DFT results

CdLa2PbO6 (R3) by hybrid DFT (HSE06) => calculated energy band gap 2.76 eV
Ba5In (P4/mmm), +1.2% biaxial strain in the (100) plane by AM05 => calculated energy band gap 0.00 eV
ordered In0.6Ga0.4As (I-4m2) by hybrid DFT (HSE06) => calculated energy band gap 0.57 eV
W2SnS3Se3 (Cm) by r2SCAN50 => calculated energy band gap 2.62 eV